CuHg3AlO5 [P1]
functional: r²SCAN+rVV10
ΔH_f: -1.2 eV/atom

W2NiCu [P-1]
functional: r²SCAN
ΔH_f: 0.1 eV/atom

Si4CN4 [Pna21], no spin
functional: r²SCAN
ΔH_f: -1.0 eV/atom

LaPtSi [I41md, No. 109]
functional: r²SCAN+rVV10
ΔH_f: -1.2 eV/atom

La4AsO2 [C2/m, No. 12]
functional: r²SCAN+rVV10
ΔH_f: -2.2 eV/atom

Pt2CrTiO6 [Pm, No. 6]
functional: r²SCAN+U
ΔH_f: -1.8 eV/atom

TaMnFe2OsGe [Cmc21, No. 36]
functional: r²SCAN+rVV10
ΔH_f: -0.2 eV/atom

aurous sulfide [Pn-3m, No. 224]
functional: r²SCAN+rVV10
ΔH_f: 0.0 eV/atom

BaFePdAs2 [P3m1, No. 156]
functional: r²SCAN
ΔH_f: -0.6 eV/atom

BaVSe4 [Pc, No. 7]
functional: r²SCAN
ΔH_f: -1.2 eV/atom

HgGaTeI3 [P1, No. 1]
functional: r²SCAN+rVV10
ΔH_f: -0.4 eV/atom

silicon diiodide [R-3, No. 148]
functional: r²SCAN
ΔH_f: -0.4 eV/atom